Calculated properties

Crystal & System & Theory & Remark & Result \\
\hline
reaction Ru(C2H5)Cp(CO)2* → Ru(cyclo[CCHCHCHCH])(C2H5)(CO)2* + H* on Ru(0001) precovered with 5.0 C2H5 per nm² & surface cell area 1.59 nm² & r2SCAN+rVV10//rev-vdW-DF2 & the same calculation in rev-vdW-DF2 missed its lab check on clean surfaces' barriers; the layer rearranges into a higher form than its reference, and a lower one may exist; the search may have missed a lower arrangement of the layer & activation barrier from the adsorbed reactant 0.44 eV; energy of the transition state relative to the gas-phase reactant -1.17 eV \\
surface reaction SiF$_2$CH$_3$_ads → CH$_3$_ads + SiF$_2$_ads over Mo(110) & - & optB88-vdW//rev-vdW-DF2 & the same calculation in rev-vdW-DF2 missed its lab check & activation barrier from the adsorbed reactant 0.66 eV \\